With DFT (r2SCAN), we obtain for tetragonal FeNbO6Pb2 in #123 (-0.8% isotropic strain within the (001) plane) a unit-cell edge length a of 3.954 Å, a c lattice constant of 8.142 Å, a calculated density of 8.596 g/cm³, an average nearest-neighbor distance ⟨d_NN⟩ of 2.114 Å, a min. Fe–1NN distance of 1.977 Å and a longest Fe–X distance (X = first-shell neighbor) of 2.088 Å. Measurements on unstrained PbNb0.5Fe0.5O3 (alloy, rhombohedral perovskite, R3m) find a density of 8.47 g/cm³ (ceramic, 298 K, X-ray density, X-ray diffraction). With PBE+D3(BJ), we obtain for rhombohedral Sb2Te3 in #166 a unit-cell edge length a of 4.274 Å, a c lattice constant of 29.82 Å, a calculated density of 6.614 g/cm³ and an average nearest-neighbor distance ⟨d_NN⟩ of 3.035 Å. When it is measured, a = 4.24 Å (hexagonal) and the density is 6.5 g/cm³ (300 K).